Q: What does HSE06 hybrid DFT give for Na2CaBr4 (I4/mmm)?
A: The CBM effective mass is 0.41 mₑ.